MS1 run on intermetallic HfTi2Al2, (100)-oriented slab, ≈7-Å-thick layer with the outermost Al substituted by In, indices in the ordered crystal's lattice basis finished: theoretical E_gap = 0.00 eV
hybrid DFT (HSE06) run on tetragonal CaRh2GaSi (calcium rhodium gallium silicide) [P4/nmm, tetragonal], (100) slab, slab thickness = 4.1 Å finished: theoretical E_gap = 0.00 eV
DFT (r2SCAN) run on intermetallic PdNi, (11-20)-oriented slab, approximately 8 Å thick, with Fe on the outermost Pd sites finished: theoretical E_gap = 0.00 eV
HSE06+D3 run on monoclinic ordered Hf0.5Zr0.5PtS4 [P2/m, monoclinic] finished: theoretical E_gap = 1.50 eV
HISS run on monoclinic MgZn5O6 (magnesium zinc oxide) [C2/m, monoclinic], (100) slab, slab thickness = 6.4 Å finished: theoretical E_gap = 3.40 eV
AM05 run on rhombohedral intermetallic Cu3Al2 (10-11) [R-3m, rhombohedral], slab thickness = 9.3 Å finished: theoretical E_gap = 0.00 eV [observed: bulk Cu3Al2 (δ): band gap = 0 eV (metallic, no gap)]
hybrid DFT (HSE06) run on orthorhombic LuMn2C2 (lutetium manganese carbide) [Fddd, orthorhombic] finished: theoretical E_gap = 0.00 eV
HSE12s run on SnPt3S8 [P2/m], sheet, 1 layer finished: theoretical E_gap = 2.39 eV
DFT (r2SCAN) run on intermetallic Sc3Pt2, (10-10)-oriented slab, approximately 12 Å thick, with Ni on the outermost Pt sites finished: theoretical E_gap = 0.00 eV
hybrid DFT (HSE06) run on half-Heusler TiNiGe [F-43m] finished: theoretical E_gap = 0.86 eV
HISS run on tetragonal ordered ScP0.5Sb0.5 [P4/mmm, tetragonal] finished: theoretical E_gap = 0.00 eV
hybrid DFT (HSE06) run on orthorhombic intermetallic La3Cu (100) [Pnma, orthorhombic], slab thickness = 7.0 Å finished: theoretical E_gap = 0.00 eV
PBEsol+DMFT run on intermetallic V3W6Cr2, (110)-oriented slab, ≈8-Å-thick layer with the outermost Cr substituted by Mo, indices in the ordered crystal's lattice basis finished: theoretical E_gap = 0.00 eV
HSE12 run on Na4LiI5 [Immm], (100) surface, 4.4 Å film finished: theoretical E_gap = 4.82 eV
DFT (r2SCAN) run on orthorhombic Al2Se3 (aluminum selenide) [Imm2, orthorhombic], (110) slab, slab thickness = 10.9 Å finished: theoretical E_gap = 2.56 eV [observed: bulk Al2Se3 (α): band gap = 3.1 eV]
HISS run on orthorhombic intermetallic CuZn3Ga [Cmcm, orthorhombic] finished: theoretical E_gap = 0.00 eV
hybrid DFT (HSE06) run on orthorhombic Mo3GeSi5 (010) [Imm2, orthorhombic], slab thickness = 9.6 Å finished: theoretical E_gap = 0.00 eV
HSEsol run on monoclinic Al2GaAsSb2 [Cm, monoclinic] finished: theoretical E_gap = 1.36 eV
DFT (LDA) run on orthorhombic BaAg2Te2 (barium silver telluride) [Pnma, orthorhombic] finished: theoretical E_gap = 0.62 eV
hybrid DFT (HSE06) run on tetragonal intermetallic MnNiCu2 (100) [I-4m2, tetragonal], slab thickness = 5.4 Å finished: theoretical E_gap = 0.00 eV
hybrid DFT (HSE06) run on rock salt SrPo finished: theoretical E_gap = 2.24 eV
HSE06+D3(BJ) run on TaMoS2Se2 [Pmc21], sheet, 1 layer finished: theoretical E_gap = 0.00 eV
DFT (PBEsol) run on In2SnMoO8 [Cmmm], (010) surface, 10.4 Å film finished: theoretical E_gap = 0.97 eV
GW (G₀W₀@r2SCAN) run on orthorhombic MnLi2Br2Cl2 [Pmm2, orthorhombic] finished: theoretical E_gap = 5.78 eV